Cu2CoSnS4 [Fmm2], +3% uniaxial strain along [010] by LDA => net moment 0.00 μB/atom
Al1 Fe1 La2 O6 [Fm-3m, no. 225], at 6 GPa by PBE+U => net moment 0.50 μB/atom
GaVTe4 [P2/m], -0.5% uniaxial strain along [001] by PBE+D3(BJ) => net moment 0.00 μB/atom
Ca1 Cr2 Ge2 O8 [P-3c1, no. 165] by PBE+U => net moment 0.00 μB/atom